Formula, System, Method, Remark, Result
"t-ZrO2 (112) slab in vacuum (P42/nmc, 8 cation layers)", "indexed on a 3.6 × 3.6 × 5.2 Å cell, in-plane lattice relaxed, with areas as cut, bare", r²SCAN+rVV10, "not checked against measurements; the film left that phase as it relaxed, and what it became depends on the search", average bond length of 2-fold coordinated surface O 2.02 Å; average Bader charge on surface O atoms bonded to 2 cations -1.24 e; average bond length of 3-fold coordinated surface O 2.13 Å; average Bader charge on surface O atoms bonded to 3 cations -1.31 e
a free-standing (001) film of 4 cation layers cut from polar orthorhombic (Pca21) HfO2, "polar axis c, with 1 × (OH⁻ added on the positive face and H⁺ added on the negative face) per 26 Å² cell", r²SCAN+rVV10, not checked against measurements, average bond length d_avg of O coordinated to 2 metal atoms at the surface with negative polarization charge 2.00 Å; average Bader charge of O bonded to 2 cations at the negative polar face -1.25 e; average bond length d_avg of O coordinated to 3 metal atoms at the surface with negative polarization charge 2.15 Å; average Bader charge of O bonded to 3 cations at the negative polar face -1.35 e; average M–(μ_2-OH) bond length at the P− surface 2.17 Å; average Bader charge of OH coordinated to 2 cations on the negatively polarized surface -0.67 e